a 2-atom Sb cluster on bare RuAl(110), lowest flat-lying form by PBEsol -> smallest Sb-Sb separation within the cluster 3.34 Å, shortest adsorbate–Ru(surface) distance 2.59 Å, total Bader charge of the cluster -0.05 e, Hirshfeld net spin population N↑ − N↓ of the cluster 0.0 Bohr magnetons, cluster adhesion energy referenced to the unrelaxed gas-phase cluster in its supported shape (positive means bound) 7.82 eV
a 4-atom Sb cluster on bare wurtzite ZnO(10-10), lowest flat-lying form by r²SCAN+rVV10 (remark: the flat form isn't level) -> smallest Sb-Sb separation within the cluster 2.85 Å, shortest adsorbate–O(surface) distance 2.05 Å, total Bader charge of the cluster 0.72 e, Hirshfeld net spin population N↑ − N↓ of the cluster 0.0 Bohr magnetons, cluster adhesion energy referenced to the unrelaxed gas-phase cluster in its supported shape (positive means bound) 4.08 eV
a 6-atom Sb cluster on monolayer MoTe2, lowest flat-lying form by r²SCAN+rVV10 (remark: the flat form isn't level) -> smallest Sb-Sb separation within the cluster 2.66 Å, shortest adsorbate–Te(surface) distance 3.33 Å, total Bader charge of the cluster 0.02 e, Hirshfeld net spin population N↑ − N↓ of the cluster 0.0 Bohr magnetons, cluster adhesion energy referenced to the unrelaxed gas-phase cluster in its supported shape (positive means bound) 1.23 eV